rev-vdW-DF2 predicts that the band of the O-H stretch of weakly hydrogen-bonded OH bonded to Si (one mode per cell) at the reacting site before the step O-SiMe3* + ZnEt2 → O-ZnEt* + SiMe3Et (earlier: SiMe3(NMe2) binds at O-H and loses NMe2 as HNMe2) on hydroxylated (101) face of α-cristobalite SiO₂ with 4.9 OH nm⁻² present as single silanols (computational cell 1.6 nm² in area) (remark: not checked against measurements) has an IR intensity per cell from the dynamic dipole normal to the surface of 1.2 km/mol.